Crystal; Symmetry; Case; Method; Result
ordered Cd0.6Zn0.4Se0.4Te0.6; Imm2; +2% (010) biaxial strain; DFT (LDA); volume 29.1 Å³/atom
LuAgOS; Cmme; -; r2SCAN+D3(BJ); volume 16.8 Å³/atom
NaAlSnPbO6; R3; -; DFT-PBEsol; energy of formation -1.81 eV/atom
ZrTa3Si4Te4; I4mm; +2.4% (001) biaxial strain; r2SCAN+D3(BJ); strain normal to the (001) plane -1.911 %